crystal & space group & case & functional & computed energy gap [eV] \\
\hline
tetragonal TiTa₂NbC₄ & P4mm & (110) face, slab thickness = 4.4 Å & HSE06 & 0.00 \\
monoclinic Zr₈CN₂ & C2/m & (001) face, slab thickness = 14.6 Å & r2SCAN & 0.00 \\
La4PdPS2 & P2/m & - & HISS & 0.00 \\
tetragonal YIr₄Ga₆ & I-42m & - & HISS & 0.00 \\
orthorhombic ScZrNi₄Ga₂ & Amm2 & - & PBEsol+DMFT & 0.00 \\
Sn4Se3S2 & Cm & - & revTPSS & 0.00 \\
ZrFe4Si2 & P42/mnm & (100) surface, 6.8 Å film & PBEsol+DMFT & 0.00 \\
rhombohedral BaSb₂AlGaO₇ & R3 & - & PBE0 & 5.16 \\